Simulation summary

According to HSE12, RhCr in P4/mmm has an elastic constant C13 of 180.3 GPa, an elastic constant C33 of 528.4 GPa, an elastic constant C44 of 191.2 GPa, a Poisson's ratio (Hill average) of 0.252, a longitudinal speed of sound in a polycrystal of 7.208 km/s and a transverse speed of sound in a polycrystal of 4.149 km/s.
According to r²SCAN, Ni₅Ta in P6̄2m (-1.5% uniaxial deformation along [0001]) has a mean transverse strain of 0.458 %.
According to AM05, Al₂AgAu₂Sr in P3̄m1 has a density of states within about 0.2 eV of the Fermi level of 0.346 states/eV per atom.
According to HISS, Ga2Al2P3As in Pmm2 has a theoretical band gap of 2.38 eV.
According to PET-MAD-S 1.6 (machine-learned potential), Ti₂SiN in P6₃/mmc has a lowest optical phonon at the zone centre (negative if imaginary) of 122.6 cm⁻¹.
According to HISS, Ga₂CuAsSe₂ in I4̄m2 (constrained to the CuGa₂AsTe₂ lattice) has a theoretical band gap of 0.68 eV.
At the optB86b-vdW level, CdPt₄Ba in F4̄3m shows a density of states within about 0.2 eV of the Fermi level of 0.746 states/eV per atom.
At the PET-MAD-S 1.6 (machine-learned potential) level, Al₂In₃SbTe₆ in C2/m shows an energy of formation of -0.33 eV/atom.
At the TASK level, KRb₃Se₂ in P4̄m2 shows a theoretical smallest direct gap of 4.458 eV.
According to revTPSS, Cr₄NbTi in F4̄3m has a volume of 13.2 Å³/atom.
According to r²SCAN, ZnMg₂Se₂Te in I4̄m2 has an energy of formation of -1.09 eV/atom.
At the HISS level, AgGaSn2 in P4/mmm shows a density of states within about 0.2 eV of the Fermi level of 0.315 states/eV per atom and a mean Fermi velocity of 11.26 10⁵ m/s.
At the r²SCAN level, Cd3HgTl4Cl4 in I-42m shows an energy of formation of -0.67 eV/atom.
According to BLYP, LaAgAlSi2 in I4mm has an energy of formation of -0.27 eV/atom.
According to r²SCAN, Bi₄Sc₆SeS in C2/m has a mean distance from Se to its 6 nearest neighbours of 2.847 Å and a mean distance from S to its 6 nearest neighbours of 2.738 Å.
According to OFR2, AuScO₂ in R3̄m has a volume of 13.7 Å³/atom.